Calculated properties

HSE gives ScNb2Si [P4/mmm] (remark: without LO-TO splitting) a top optical phonon of 344 cm-1.